Simulation summary

Na4CuO3 (Cc)
functional: HSE06
calculated smallest direct gap: 2.82 eV
D_calc: 2.90 g/cm³
energy relative to competing phases: 12 meV atom⁻¹